DFT results

According to r2SCAN with HSE06 band edges, Er substituting for C in 3C-silicon carbide (with the pure elements as reservoirs) (remark: not converged with the cell's size; the guest's 4f shell is frozen; not checked against measurements) has a formation energy with the Fermi level at midgap of 8.79 eV and a defect charge state q (E_F at midgap) of 2 e.

According to r2SCAN with HSE06 band edges, Niᵢ in cuprite Cu₂O (μ_i = μ_i(pure element) for every species) (remark: a lower state may be missing; not checked against measurements) has a formation energy with the Fermi level at midgap of 2.12 eV and a defect charge state q (E_F at midgap) of 0.00 e.

At the r2SCAN with HSE06 band edges level, Pt on Si's site in β-Si3N4 (P63/m) (with the pure elements as reservoirs) (remark: not checked against measurements) shows a formation energy with the Fermi level at midgap of 8.37 eV and a defect charge state q (E_F at midgap) of -1 e.

According to rev-vdW-DF2 with HSE06 band edges, Zn(Ti) in cubic SrTiO₃ (Pm3̄m) (μ_i = μ_i(pure element) for every species) (remark: not checked against measurements) has a formation energy with the Fermi level at midgap of 6.81 eV and a defect charge state q (E_F at midgap) of -2 e.

At the r2SCAN with HSE06 band edges level, W(Hf) in orthorhombic HfO₂ (Pca2₁) (μ_i = μ_i(pure element) for every species) (remark: not checked against measurements) shows a formation energy with the Fermi level at midgap of 5.85 eV and a defect charge state q (E_F at midgap) of 1 e.

At the rev-vdW-DF2 with HSE06 band edges level, Wᵢ in zircon-type HfSiO₄ (μ_i = μ_i(pure element) for every species) (remark: a lower state may be missing; not checked against measurements) shows a formation energy with the Fermi level at midgap of 7.64 eV and a defect charge state q (E_F at midgap) of 2 e.

At the HSE level, Alᵢ in rhombohedral Pb₂ZrTiO₆ (R3m) (μ_i = μ_i(pure element) for every species) (remark: a lower state may be missing; not checked against measurements) shows a formation energy with the Fermi level at midgap of -2.52 eV, a defect charge state q (E_F at midgap) of 3 e, a defect formation energy at the valence band maximum (q = +3) of -8.41 eV and a defect formation energy at the valence band maximum (q = +2) of -5.14 eV.

At the rev-vdW-DF2 with HSE06 band edges level, Pt on In's site in zinc-blende InP (F-43m) (with the pure elements as reservoirs) (remark: not checked against measurements) shows a formation energy with the Fermi level at midgap of 1.38 eV and a defect charge state q (E_F at midgap) of 0.00 e.

According to r2SCAN with HSE06 band edges, Si(O) in cubic Dy₂O₃ (Ia3̄) (μ_i = μ_i(pure element) for every species) (remark: an unsure finite-size correction; the guest's 4f shell is frozen; not checked against measurements) has a formation energy with the Fermi level at midgap of 6.14 eV and a defect charge state q (E_F at midgap) of 4 e.

According to HSE, C(Al) in zinc blende AlAs (F4̄3m) (μ_i = μ_i(pure element) for every species) (remark: not checked against measurements) has a formation energy with the Fermi level at midgap of 5.51 eV, a defect charge state q (E_F at midgap) of 1 e, a defect formation energy at the valence band maximum (q = +1) of 4.46 eV, a defect formation energy at the valence band maximum (q = 0) of 5.81 eV and a defect formation energy at the valence band maximum (q = -1) of 7.58 eV.

According to HSE, Zn on Sb's site in rhombohedral Sb2Te3 (R-3m) (with the pure elements as reservoirs) (remark: an unsure finite-size correction; not checked against measurements) has a formation energy with the Fermi level at midgap of -0.70 eV, a defect charge state q (E_F at midgap) of -1 e and a defect formation energy at the valence band maximum (q = -1) of -0.48 eV.

At the HSE level, Si(Ge) in orthorhombic GeSe (μ_i = μ_i(pure element) for every species) (remark: not checked against measurements) shows a formation energy with the Fermi level at midgap of 0.45 eV, a defect charge state q (E_F at midgap) of 0.00 e and a defect formation energy at the valence band maximum (q = 0) of 0.45 eV.

At the r2SCAN with HSE06 band edges level, P on Zr's site in HfZrO4 (Cmmm) (with the pure elements as reservoirs) (remark: not checked against measurements) shows a formation energy with the Fermi level at midgap of 6.60 eV and a defect charge state q (E_F at midgap) of 1 e.

At the r2SCAN with HSE06 band edges level, Hf(Be) in wurtzite BeO (P6₃mc) (μ_i = μ_i(pure element) for every species) (remark: not converged with the cell's size; an unsure finite-size correction; not checked against measurements) shows a formation energy with the Fermi level at midgap of 5.02 eV and a defect charge state q (E_F at midgap) of 2 e.

At the r2SCAN with HSE06 band edges level, interstitial Mn in wurtzite AlN (P63mc) (with the pure elements as reservoirs) (remark: a lower state may be missing; not checked against measurements) shows a formation energy with the Fermi level at midgap of 6.01 eV and a defect charge state q (E_F at midgap) of 1 e.

According to HSE, Cd(Si) in sinoite (Si₂ON₂) (μ_i = μ_i(pure element) for every species) (remark: not checked against measurements) has a formation energy with the Fermi level at midgap of 6.58 eV, a defect charge state q (E_F at midgap) of -2 e, a defect formation energy at the valence band maximum (q = +2) of 8.17 eV, a defect formation energy at the valence band maximum (q = 0) of 9.95 eV, a defect formation energy at the valence band maximum (q = -1) of 11.23 eV and a defect formation energy at the valence band maximum (q = -2) of 13.17 eV.

According to r2SCAN with HSE06 band edges, Sb(Li) in LiNbO3-type LiTaO₃ (μ_i = μ_i(pure element) for every species) (remark: an unsure finite-size correction; not checked against measurements) has a formation energy with the Fermi level at midgap of 2.20 eV and a defect charge state q (E_F at midgap) of 4 e.

At the r2SCAN with HSE06 band edges level, Si(Li) in ferroelectric LiNbO₃ (μ_i = μ_i(pure element) for every species) (remark: not checked against measurements) shows a formation energy with the Fermi level at midgap of -2.83 eV and a defect charge state q (E_F at midgap) of 3 e.

According to HSE, B on Ce's site in ceria (CeO2) (Fm-3m) (with the pure elements as reservoirs) (remark: a hybrid suits this metal reservoir poorly; not checked against measurements) has a formation energy with the Fermi level at midgap of 7.64 eV, a defect charge state q (E_F at midgap) of -1 e, a defect formation energy at the valence band maximum (q = +3) of 2.87 eV and a defect formation energy at the valence band maximum (q = -1) of 9.46 eV.

According to r2SCAN+rVV10 with HSE06 band edges, N(Se) in 2H-WSe₂ (μ_i = μ_i(pure element) for every species) (remark: not checked against measurements) has a formation energy with the Fermi level at midgap of 0.92 eV and a defect charge state q (E_F at midgap) of -1 e.

At the r2SCAN with HSE06 band edges level, Rh(Zr) in tetragonal ZrO₂ (P4₂/nmc) (growth conditions chosen to minimise the dopant's formation energy, chemical potentials of -0.32 eV (Rh) and -8.6 eV (Zr) referenced to the elements) (remark: not checked against measurements) shows a formation energy with the Fermi level at midgap of 1.73 eV.

According to rev-vdW-DF2 with HSE06 band edges, Se(As) in zinc blende InAs (F4̄3m) (μ_i = μ_i(pure element) for every species) (remark: not checked against measurements) has a formation energy with the Fermi level at midgap of -0.84 eV and a defect charge state q (E_F at midgap) of 1 e.

At the HSE level, Sb(Te) in α-MoTe₂ (μ_i = μ_i(pure element) for every species) (remark: not checked against measurements) shows a formation energy with the Fermi level at midgap of 0.92 eV, a defect charge state q (E_F at midgap) of -1 e, a defect formation energy at the valence band maximum (q = 0) of 1.32 eV and a defect formation energy at the valence band maximum (q = -1) of 1.53 eV.

According to HSE, Au(Zn) in wurtzite ZnO (μ_i = μ_i(pure element) for every species) (remark: not checked against measurements) has a formation energy with the Fermi level at midgap of 5.46 eV, a defect charge state q (E_F at midgap) of 0.00 e, a defect formation energy at the valence band maximum (q = +1) of 4.86 eV, a defect formation energy at the valence band maximum (q = 0) of 5.46 eV and a defect formation energy at the valence band maximum (q = -1) of 7.00 eV.